## KSn2Se2S2 in P1
PBEsol results
heat of formation: -0.60 eV atom⁻¹

## Mo2Se3Te in C2/m, sheet, 1 layer
optB88-vdW results
heat of formation: -0.44 eV atom⁻¹

## InGaS2 in C2/c
r2SCAN results
heat of formation: -0.67 eV atom⁻¹

## cubic CoSe2 in Pa-3
PBEsol results
heat of formation: -0.38 eV atom⁻¹
experimental value: formation enthalpy = -105.5 kJ/mol (298.15 K, selected mean of calorimetric and electrochemical cell values)

## YTaN2O in Ima2
LDA results
remark: doubtful: it includes the strain energy of another functional's geometry
heat of formation: -2.33 eV atom⁻¹

## CaY5Ag3 in Amm2
LDA results
remark: doubtful: it includes the strain energy of another functional's geometry
heat of formation: -0.13 eV atom⁻¹

## BiSbOS2 in Cmc21
MACE-MPA-0 (machine-learned potential) results
heat of formation: -0.65 eV atom⁻¹

## SrAu2SnSe4 in I222
r2SCAN results
heat of formation: -0.77 eV atom⁻¹